DFT results

Within r²SCAN, a near-interface Si vacancy in SiO₂/Si₀.₇₅Ge₀.₂₅(001) with the Si₀.₇₅Ge₀.₂₅ strained to match Si (4.8 Å into the Si0.75Ge0.25 from interface 2, at a site bonded to 1 Ge + 3 Si) (remark: one site in one model; shallow levels aren't counted; a nearby site is lower; a lower state of another sort isn't counted) is found to have a lowest-energy charge state with the Fermi level at the Si₀.₇₅Ge₀.₂₅ valence band edge of 0.00 e and a stable charge state for the Fermi level at the Si₀.₇₅Ge₀.₂₅ conduction band minimum of -1 e.

Within HISS, interstitial H near the interface of HfO2/SiO2 on Si0.75Ge0.25(001) strained to Si (0.7 Å into the amorphous SiO2 from interface 4, the lower (001) face of Si0.75Ge0.25 against SiO2, bonded to 1 O at charge +1, bonded to 1 Si at charge -1) (remark: one site in one model; shallow levels aren't counted; its depth differs with its charge) is found to have a lowest-energy charge state with the Fermi level at the Si₀.₇₅Ge₀.₂₅ valence band edge of 1 e and a stable charge state for the Fermi level at the Si₀.₇₅Ge₀.₂₅ conduction band minimum of -1 e.